Simulation summary

Sr4Zn (I4/m, tetragonal) was studied in r²SCAN, where its mean atomic volume equals 44.7 Å^3/atom.
Mg6AgSn (P4/mmm, tetragonal) was studied in LDA, where its mean atomic volume equals 20.7 Å^3/atom.
TiPd2 (I4/mmm, tetragonal) ([100] axis strained uniaxially by +3%) was studied in EAM (force field), where its mean atomic volume equals 16.3 Å^3/atom.
Within r²SCAN, D023 Pd3In is found to have a mean atomic volume of 16.0 Å^3/atom.